SiCl4 on fluorinated monoclinic ZrO2(-111) with 18.0 F/nm², molecular adsorption, coverage 0.75 nm⁻²; RPA+rSE@PBEsol//r2SCAN+rVV10 (remark: not checked against measurements; the surface is metastable, as it has a lower form); adsorption energy (negative if bound) -0.43 eV
amorphous InGaZnO4 quenched at 3 K/ps, Ga atom (neighbours O at 1.81, 1.83, 1.86 and 1.89 Å; nearest metal Zn at 2.68 Å; 3.72 Å from the defect) at an O vacancy (charge +1; the missing O was bonded to 2 Ga and 1 Zn; nearest metals Ga at 1.8 Å, Zn at 2.0 Å, Ga at 2.6 Å, Ga at 3.0 Å and Zn at 3.5 Å); LAK on r2SCAN geometries (remark: a learned potential made the glass; this form is never the stable one in HSE06); net s spin on the atom (in its PAW sphere) 0.003 electrons; net p spin on the atom (in its PAW sphere) 0.003 electrons; net d spin on the atom (in its PAW sphere) 0.001 electrons
V + Cs system (two neutral atoms in free space), collision: head-on, energy: CM frame, electronic state: lowest found; scalar-relativistic MP2 (remark: not checked against measurements); distance of closest approach (at 3 eV) 1.999 Å; distance of closest approach (at 100 eV) 1.138 Å; distance of closest approach (at 300 eV) 0.873 Å; distance of closest approach (at 1000 eV) 0.617 Å; distance of closest approach (at 3000 eV) 0.4374 Å
SnF4(001), reaction Sn(acac)2* + 2 F* → Sn vacancy + SnF2(acac)2(g) at a top Sn atom (originally bonded to 6 F), 1.65 nm² cell; rev-vdW-DF2//r2SCAN+rVV10 (remark: not checked against measurements); desorption energy of the etch product 3.26 eV
In-Ga-Zn oxide (amorphous, 1:4:1 metal atomic ratio), Ga atom (bonded to 4 O; 3.23 Å from the defect) at interstitial H (charge -1; as H on metal; nearest metals Ga at 1.6 Å, Ga at 2.9 Å, Ga at 3.1 Å, In at 3.2 Å and In at 3.2 Å); r²SCAN (remark: such values missed their lab check; a learned potential made the glass; usually not the lowest form at this charge; includes a lasting rearrangement of the glass; the sign means little, as η is near 1); quadrupole coupling C_Q of ⁷¹Ga -12.1 MHz; field-gradient asymmetry η 0.90
4H-silicon carbide, phosphorus incorporated on the silicon sublattice neighboring a native carbon interstitial, 4H polytype, charge 0, spin 1/2, on the hexagonal site of Si, about Cs symmetry, nucleus: C with 4 Si at 1.85 to 1.89 Å, 3.76 Å from the atom with the most spin, mean of 2 alike; r2SCAN on HSE06 geometries (remark: in a test radical the isotropic part was over 25% off the all-electron value); isotropic ¹³C hyperfine coupling a 23.7 MHz; axial ¹³C hyperfine coupling b (A∥ = a + 2b) 2.24 MHz
α-cristobalite SiO2(101) with 4.9 single silanols per nm², etch step (*O)2(*S)SiF + HF(g) + H2O(g) → (*O)2SiF2 + *SH + H2O(g) (HF breaking the Si-S back bond, with H2O as the proton's relay; S in place of one of the site's O neighbours), 1.63 nm² cell; HSE06-D3(BJ)//r2SCAN+rVV10 with a CCSD(T) cluster correction (remark: not checked against measurements); co-adsorption energy of both molecules before reaction (negative if bound) -1.23 eV; reaction energy (from the separated reactants to the separated products) -0.08 eV; reaction energy (from the separated reactants to the adsorbed products, before desorption) -0.45 eV; desorption energy of the gaseous product 0.37 eV
gas-phase ion-pair formation e⁻ + Si(NMe2)2(OH) → Si(NMe2)(OH)⁺ + NMe2⁻ + e⁻; PBE0-D3(BJ)//ωB97X-D3(BJ) (remark: not checked against measurements); thermochemical threshold energy at 0 K 9.62 eV
α-AlF3(01-12) with one added AlF3 unit, reaction AlI3* → AlI3(g) at the added Al atom (originally bonded to 5 F), 1.92 nm² cell; RPBE//r2SCAN+rVV10 (remark: not checked against measurements; a state may be metastable); desorption energy of the etch product 0.78 eV
cadmium sulfide (P63mc), γ-line for a rigid shift of 1/3[-12-10] on the (10-10) plane, slip between atomic layers 2.35 Å apart, 2% in-plane biaxial tension; LDA on r2SCAN geometries (remark: not checked against measurements); unstable stacking fault energy (also relaxed sideways) 656 mJ/m²
O interstitial at the asymmetric Σ27 (1 -4 1)/(-11 -4 5) grain boundary in fcc Rh (35.4° misorientation), MLFF-screened site, rank 46 out of 146 counting from the most stable, areal solute concentration 1.09 atoms/nm²; RPBE (remark: not checked against measurements); segregation energy from its most stable site in bulk Rh (negative if bound) -1.13 eV
Zr + Ru system (two neutral atoms in free space), lowest electronic state found, unrestricted calculation; scalar-relativistic MP2 (remark: less sure, as one determinant describes the pair poorly; unlike r2SCAN's); net number of unpaired spins (0.45 Å apart) 0.00
metal-insulator-metal stack (monoclinic HfO2(001), TaC(001) electrodes), C atom (bonded to 1 Hf at 2.23 Å and 5 Ta at 2.23 to 2.41 Å; in the electrode's outer plane) in a stack; r2SCAN ΔSCF (remark: atoms' shifts narrowly missed their lab check; one small model of the interface); core-level C 1s binding energy (from the Fermi level, calibrated to one measured line) 282.84 eV; core-level C 1s binding-energy shift (relative to the mean line inside the electrode) -0.16 eV
Ru(acac)3 adsorbed on Ru(0001), with a quarter layer of O in hcp hollows (2×2), molecular adsorption, coverage 0.57 nm⁻²; r2SCAN+rVV10 (remark: not checked against measurements; partly dissociated, with a bond stretched by over 18%); adsorption energy (negative if bound) -2.46 eV
hydroxylated w-ZnO(0001) with a bridging OH coverage of 5.6 nm⁻²; PBEsol ΔSCF on r2SCAN+rVV10 geometries (remark: the slab has an unscreened polarization field; its calibration, in a metal, may not carry over); core-level Zn 2p3/2 binding energy (interior line, about 5 Å deep, from the vacuum level, calibrated to one measured line) 1024.09 eV
tetragonal lead titanate, nickel at an interstitial site; r²SCAN (remark: this charge state isn't settled); distance from the Ni atom to its nearest neighbour, O (charge +3) 1.84 Å; distance from the Ni atom to its nearest neighbour, O (charge +2) 1.85 Å; distance from the Ni atom to its nearest neighbour, O (charge +1) 1.97 Å; distance from the Ni atom to its nearest neighbour, O (charge 0) 1.91 Å
Mg at the Σ17 (410) symmetric tilt grain boundary ([001] tilt axis) in fcc Cu, one segregated atom for every 0.79 nm² of boundary; GGA-PBEsol (remark: only its sign in r2SCAN was checked against measurements); Rice-Wang change in the work of separation per solute atom (negative if embrittling) (solute left where the cleavage finds it) 0.17 eV
gaseous TiCpH3, name: (cyclopentadienyl)trihydridotitanium; ωB97X-D3(BJ); Hirshfeld charge on the Ti atom 0.37 e; Hirshfeld charge on the cyclopentadienyl ligand 0.11 e; Hirshfeld charge on each lone H on the central Ti -0.16 e
clean Si-Co-Si trilayer-terminated CoSi2(111), Br atom (bonded to Si and Co of the surface) of reacted HBr (split into Br (on Co and Si) and H (on Co)), adsorbate coverage of 0.91 per nm²; r2SCAN ΔSCF on r2SCAN+rVV10 geometries (remark: its lab check passed, but had no case like this; other products may be lower); core-level Br 3d5/2 binding energy (from the Fermi level, calibrated to one measured line) 68.96 eV
clean (100)-oriented TiN surface, bis(cyclopentadienyl)ruthenium adsorbed on a full inhibitor layer of butanal (bound by butanal → C4H7O* + ½ H2; 5.6 per nm²), 1.78 nm² surface unit cell, gas-phase pressure of 10 Pa; transition-state theory on rev-vdW-DF2//r2SCAN+rVV10 (remark: not checked against measurements; its electronic state is in doubt; with estimated vibrations); log10 of the equilibrium fractional coverage by the intact molecule, ignoring reactions (250 °C) -8.4
monoclinic hafnium oxide, phosphorus incorporated on the oxygen sublattice, O sublattice position coordinated by 3 Hf atoms, mean separation 2.08 Å, total spin magnetization 0 μB (charge state +7), 1 μB (charge state +6); r²SCAN (remark: it has rearranged away from the named sites; one charge is never the lowest (negative U); an unsure charge correction; such barriers missed their lab check, and real ones can be far lower); Marcus capture barrier (electron capture at charge +7) 0.06 eV
Si–I bond scission in adsorbed SiI on Mo(110) with a Si precoverage of 16.9 × 10^14 cm⁻², A = 1.12 nm²; harmonic transition-state theory on optB88-vdW//rev-vdW-DF2 (remark: the same calculation in rev-vdW-DF2 missed its lab check on clean surfaces' barriers; the barrier may be too high, as the path starts above the reactants' lowest state; the saddle has no imaginary mode on a rigid slab); log10 of the backward rate constant in s⁻¹ (300 °C, per site at unit coverages) 10.0
an isolated pair of neutral Na and Au atoms, lowest electronic state found, head-on collision, by centre-of-mass energy; scalar-relativistic LDA (remark: not checked against measurements); distance of closest approach (at 1000 eV) 0.543 Å; distance of closest approach (at 3000 eV) 0.3733 Å
Cl/Si(100)-(2×1) at one Cl per dimer atom, reaction SiHCl3 → SiHCl2* + Cl* (opening one of the surface's Si-Si bonds), supercell area of 1.18 nm²; ωB97M-V//r2SCAN+rVV10 (remark: not checked against measurements); reaction energy (from the separated reactants to the adsorbed products) 1.58 eV
AlN(10-10) (clean surface), C atom (in CH3; bonded to 3 H, and to Al of the surface) of reacted SiMe4 (split into C3H9Si (on Al and N) and CH3 (on Al)), adsorbate coverage of 1.08 per nm²; r2SCAN on r2SCAN+rVV10 geometries (remark: other products may be lower); Bader charge of C (ground state) -0.68 e; Bader charge of C (with the core hole, counting its charge) -1.36 e; adsorbate's gain of Bader electrons with the core hole (which overstates the charge transfer) 0.18
In-Ga-Zn oxide (amorphous, 1:1:4 metal atomic ratio), O atom (bonded to 1 Ga and 2 Zn; 2.69 Å from the defect) at an O vacancy holding two H (charge 0; as two H on metals; the missing O was bonded to 1 In and 3 Zn; nearest metals Zn at 1.9 Å, Zn at 2.1 Å, Zn at 2.3 Å, In at 2.6 Å and Zn at 3.1 Å); r²SCAN (remark: not checked against measurements; a learned potential made the glass; with the core hole its sign may differ); initial-state O 1s binding-energy shift (relative to its element's mean in the defect-free film) -0.26 eV; initial-state O 1s binding-energy shift (relative to the same atom without the defect) -0.06 eV
gas-phase dissociation BHMeCl⁺ → BMeCl⁺ + H; ωB97M-V//ωB97X-D3(BJ) (remark: not checked against measurements); dissociation energy at 0 K 0.36 eV
wurtzite AlN with Sc on 41.7% of the cation sites, (0001) film at +1% biaxial strain, one quasi-random Al28Sc20N48 cell, single domain; GGA-PBEsol (remark: not checked against measurements); elastic constant C11 281 GPa; elastic constant C12 154 GPa; elastic constant C13 138 GPa; elastic constant C33 117 GPa; elastic constant C44 110 GPa
RuAl(110) (clean surface), S atom (bonded to H and C, and to 2 Ru of the surface) of intact adsorbed BuSH, adsorbate coverage of 1.00 per nm²; r2SCAN on r2SCAN+rVV10 geometries (remark: at best metastable, as a reacted form is lower); Bader charge of S (ground state) -0.09 e; Bader charge of S (with the core hole, counting its charge) -0.30 e; adsorbate's gain of Bader electrons with the core hole (which overstates the charge transfer) 0.83
adsorbed SiClF3 on the Si-terminated (011) facet of PtSi (axes chosen so that b < a < c); rev-vdW-DF2 (remark: this method missed its lab check on binding energies); harmonic free energy of adsorption at 10 Pa (200 °C) 0.89 eV; harmonic free energy of adsorption at 10 Pa (300 °C) 1.12 eV; harmonic free energy of adsorption at 10 Pa (400 °C) 1.34 eV
H + Cd system (two neutral atoms in free space), collision: head-on, energy: CM frame, electronic state: lowest found; scalar-relativistic r2SCAN (remark: not checked against measurements); distance of closest approach (at 1 eV) 1.281 Å; distance of closest approach (at 3 eV) 1.158 Å; distance of closest approach (at 10 eV) 0.954 Å; distance of closest approach (at 30 eV) 0.736 Å; distance of closest approach (at 100 eV) 0.517 Å; distance of closest approach (at 300 eV) 0.3502 Å
amorphous In-Ga-Zn oxide (In:Ga:Zn = 1:3:6), O atom (bonded to 3 Ga and 1 Zn at 1.87 to 2.03 Å), defect-free, quenched sample 2; r²SCAN (remark: such values missed their lab check; a learned potential made the glass); quadrupole coupling C_Q of ¹⁷O -2.01 MHz; field-gradient asymmetry η 0.38